| crystal | system | theory | remark | result |
|---|---|---|---|---|
| Al-site Si with added H close to the a-Al₂O₃/a-InGaZnO₄ interface | 0.9 Å into the a-Al₂O₃ from interface 1 | HSE06 hybrid DFT | one site in one model; the passivant doesn't stay bonded at the defect; not checked against measurements | passivation reaction energy (negative if exothermic) exchanging atoms with H2 molecules (Fermi level at mid-gap of amorphous InGaZnO4) -1.97 eV |
| C on Si's site with added H near the interface of pseudomorphic Si0.75Ge0.25 on Si(001) | distance from interface 1 into the Si₀.₇₅Ge₀.₂₅: 3.4 Å | HSE06 hybrid DFT | one site in one model; not checked against measurements | passivation reaction energy (negative if exothermic) exchanging atoms with H2 molecules (Fermi level at mid-gap of Si0.75Ge0.25) 0.56 eV |